At the r2SCAN+rVV10 level, Th₃IrH₄O₄ (P4/mbm) shows a magnetic moment of 0.00 μB/atom.

At the r2SCAN+rVV10 level, TeSeO (P-1) shows a volume of 22.7 Å³/atom.